Calculated properties

PBEsol ΔSCF on r²SCAN geometries gives Li on Zn's site next to a vacancy of O in InGaZnO4 (P2/m) (Ga and Zn ordered in rows, charge -1, on the O site with 1 Zn at 1.98 Å and 3 In at 2.15 to 2.17 Å, atom: In with 5 O at 2.22 to 2.27 Å, 2.0 Å from the defect) (remark: such values missed their lab check, which had only other elements) a core-level In 3d binding-energy shift (relative to the same site in the perfect crystal) of -0.49 eV and a core-level In 3d binding-energy shift (relative to the mean over In's sites in the perfect crystal) of -0.47 eV.